First-principles data

crystal  theory  remark  thermal conductivity (Allen-Feldman, 300 K) [W/m·K]  thermal diffusivity a (T = 300 K) [mm²/s]
amorphous Al54La46 oxide  r2SCAN+rVV10  a learned potential made the glass; this method failed its lab check; its conductivities tend to be low  0.790  0.364
a-Si0.5N0.5:H (8 at.% H, density 2.984 g/cm³)  r2SCAN+rVV10  a learned potential made the glass; this method failed its lab check; its conductivities tend to be low  1.25  0.592